Simulation summary

crystal	case	theory	remark	log10 of the uptake rate on Mo(110) over that on ZrO2 (250 °C)	log10 of the uptake rate on Mo(110) over that on ZrO2 (400 °C)	log10 of the uptake rate on Mo(110) over that on ZrO2 (550 °C)
Mo(110) (bare) versus the hydroxylated monoclinic ZrO2(-111) surface (4.5 bridging OH groups per nm²)	initial uptake of MoO2Cl2 after the inhibitor pyridine (100 Pa; a full layer wherever it stays), precursor pressure at the surface 10 Pa	transition-state theory on rev-vdW-DF2//r2SCAN+rVV10 (no better than guessing on published processes)	this method missed its lab check on sticking probabilities; first steps on ideal surfaces, not a film's selectivity; this approach missed its lab check on selectivity; uptake on Mo(110) is rough; uptake on ZrO2 may be too high	-2.4	-2.9	-3.2